Calculated properties

amorphous In-Zn oxide (In:Zn = 2:1), O atom (bonded to 3 In and 1 Zn; 2.68 Å from the defect) at interstitial H (charge -1; as a hydroxyl; nearest metals In at 2.4 Å, In at 2.5 Å, In at 2.6 Å, Zn at 2.6 Å and In at 2.9 Å) by HSE06 on r2SCAN geometries (remark: such values missed their lab check; a learned potential made the glass; the structure isn't a minimum in HSE06; it may ionize in a larger cell; metals trap two of the electrons, and in HSE06 such forms are almost never as stable as charge +1; includes a lasting rearrangement of the glass; the sign means little, as η is near 1) -> ¹⁷O NMR quadrupolar coupling parameter C_Q -3.08 MHz
H at the Σ5 (310)[001] symmetric tilt grain boundary in bcc W, interstitial, 1.26 solute atoms per nm² by PBEsol + spin-orbit coupling + Landauer transport (remark: the same calculation in r2SCAN missed its lab check on pure metals' clean boundaries; may not be converged) -> ΔRA relative to the clean boundary -0.010 fΩ m², resistance-area product 1.23 fΩ m², electron reflection coefficient R (mean) 49.8 %, specific Landauer conductance (per unit area) 0.4044 ×10¹⁵ S/m²
a single Ta adatom on Al(111) under 3% of biaxial compression by DFT-PBEsol (remark: the same calculation in r2SCAN+rVV10 missed its lab check on metal adatoms; the adatom is metastable, as it's lower once it enters or rearranges the surface) -> energy of adsorption from the free atom (negative for stable adsorption) -5.625 eV
Si4O5N2/Si(001), N dangling bond (backed by two Si) with added F (charge 0; 3.7 Å into the amorphous Si4O5N2 from the interface; nearest its centre are F at 0.7 Å, N at 0.7 Å and Si at 2.1 Å) in a stack by PBEsol on HSE06 geometries (remark: atoms' shifts narrowly missed their lab check; one small model of the interface) -> change in initial-state O 1s binding energy caused by the defect at one atom 3.6 Å from its centre -0.02 eV, initial-state ΔBE(O 1s) due to the defect (single atom, lower ΔBE of 2 site types 3.8 Å from defect center) -0.09 eV, change in O 1s binding energy on introducing the defect (initial-state model, single atom, higher in value of 2 kinds of site 3.8 Å from the defect centre) 0.01 eV, change in initial-state O 1s binding energy caused by the defect at one atom 3.9 Å from its centre -0.02 eV, change in initial-state Si 2p binding energy caused by the defect at one atom 4.0 Å from its centre 0.09 eV, change in initial-state O 1s binding energy caused by the defect at one atom 4.0 Å from its centre 0.07 eV
SnS-type SnGeSeTe monolayer with Ge and Te on top and Sn and Se on the bottom, in a form with the cell's two metals shifted opposite ways, on the polar form's lattice by DFT-r2SCAN (remark: not checked against measurements) -> energy referenced to the polar state 121.59 meV per 4-atom cell
rock-salt magnesium oxide, Re dopant on a Mg site, charge +2, 3 unpaired electrons, no free-carrier scattering, 1e20 defects/cm³ by r2SCAN + T-matrix and Boltzmann transport (remark: this method missed its lab check on dopants that give free carriers; the defect's scattering is probably a little low; leaves out scattering by the defect's spin or reorientation) -> avg. phonon-defect scattering rate (ΔIFC only, f = 2 THz) 0.046 ns⁻¹, avg. phonon-defect scattering rate (ΔIFC only, f = 3 THz) 0.25 ns⁻¹, avg. phonon-defect scattering rate (ΔIFC only, f = 4 THz) 0.84 ns⁻¹, avg. phonon-defect scattering rate (ΔIFC only, f = 6 THz) 6.0 ns⁻¹, avg. phonon-defect scattering rate (ΔIFC only, f = 8 THz) 43 ns⁻¹, avg. phonon-defect scattering rate (ΔIFC only, f = 12 THz) 170 ns⁻¹
amorphous oxide with a metal composition of In:Ga:Zn = 2:1:2, O atom (bonded to 2 In, 1 Ga and 1 Zn at 2.06 to 2.17 Å), defect-free, quenched sample 7 by r2SCAN with semicore states (remark: such values missed their lab check; a learned potential made the glass) -> ¹⁷O NMR quadrupolar coupling parameter C_Q -3.00 MHz
insertion reaction BBr3 + SiF2 → BBr2SiBrF2 in the gas phase by ωB97X-D3(BJ) -> B···Br distance for the cleaved bond in the product 3.40 angstrom, Mayer bond order of the broken B-Br bond in the product 0.04, new B–Si bond length in the product 2.00 angstrom, Mayer bond order of the product's new boron–silicon bond 0.91, new Si–Br bond length in the product 2.19 angstrom, Mayer bond order of the product's new silicon–bromine bond 1.22
zirconium dioxide in No. 137, mode I cleavage on (001), tetragonal structure, cut between atomic planes 0.56 Å apart, with O outermost on both sides by r2SCAN+rVV10 on r2SCAN geometries (remark: not checked against measurements) -> Griffith work of fracture after relaxation in a 1×1 in-plane cell (both fracture surfaces together) 3.29 J/m^2, unrelaxed work of separation (both surfaces combined) 3.60 J/m^2, ideal cleavage strength (rigid separation, estimated at the opening where the r2SCAN stress peaks) 26.2 GPa
SiH3Cl* dissociation into SiH2Cl* and H* on Si-terminated NiSi2(111) with 15.6 preadsorbed Ni atoms per nm², 1.15 nm² cell by RPBE//rev-vdW-DF2 -> energy barrier for the surface reaction from the adsorbed initial state 0.14 eV, reverse activation barrier from the separately adsorbed products 0.19 eV, apparent activation barrier, referenced to the gas-phase reactant -0.75 eV
reaction CH2C(O)CHCO* + O* → CHC(O)CHCO* + OH* on the Rh(100) surface by rev-vdW-DF2 -> d(C–H) at the transition state for the bond being cleaved 1.55 angstrom, H-O separation at the saddle point for the nascent bond 1.13 angstrom, transition-state imaginary-mode wavenumber with immobile slab atoms, sign dropped 949 1/cm, Bader charge on the adsorbate in the transition state (net) -1.57 e, zero-point energy correction to the forward activation energy -0.14 eV
monoclinic HfO2 in P21/c, Sn on Hf's site next to interstitial Li, charge 0, spin 1/2, about C1 symmetry, nucleus: O with 1 Li at 2.07 Å, 3 Hf at 2.17 to 2.20 Å and 1 Sn at 2.45 Å, 2.45 Å from the atom with the most spin by r2SCAN on HSE06 geometries (remark: this charge is never the stable one) -> ¹⁷O quadrupolar coupling constant CQ 0.64 MHz, Voronoi atomic spin population ρ 0.087 electrons
bare β-Ga2O3(010), reaction Ga(OiPr)* + iPrOH(g) → Ga(OiPr)2* + H* (on O) at a top Ga atom (originally bonded to 3 O), 1.37 nm² cell by HSE06-D3(BJ)//r2SCAN+rVV10 (remark: not checked against measurements; a state may be metastable; the surface is metastable, as it has a lower form) -> energy of reaction for ligand uptake -2.40 eV
rhodium aluminide in No. 221, in tension along [110], other stresses relaxed by DFT-PBEsol (remark: past the first instability in r2SCAN) -> tensile stress (true) at 25% extension 33.8 GPa, tensile stress (true) at 27.5% extension 33.5 GPa, tensile stress (true) at 30% extension 32.9 GPa
reaction H2* + Cl* → HCl* + H* on Ni-terminated δ-Ni2Si(100) (axes b < a < c) precovered with 5.7 Cl per nm², 1.05 nm² cell by harmonic transition-state theory on r2SCAN+rVV10//rev-vdW-DF2 (remark: the same calculation in rev-vdW-DF2 missed its lab check on clean surfaces' barriers) -> common logarithm of the rate constant of the forward reaction in s⁻¹ per site, at 200 °C and unit coverages 1.1, common logarithm of the rate constant of the forward reaction in s⁻¹ per site, at 300 °C and unit coverages 3.1, common logarithm of the rate constant of the forward reaction in s⁻¹ per site, at 400 °C and unit coverages 4.5
hydroxylated (0001) surface of hexagonal La2O3 with 10.0 OH groups per nm², C atom (bonded to H and 2 C, and to La of the surface) of intact adsorbed acetylacetone (enol), coverage 0.83 per nm² by r2SCAN ΔSCF on r2SCAN+rVV10 geometries (remark: not checked against measurements; one of several forms of this termination; the surface is metastable, as it has a lower form; at best metastable, as a reacted form is lower; a bond of the surface opens) -> initial-state part of the C 1s shift (relative to C bonded to H and 2 C in gaseous Hacac) -1.35 eV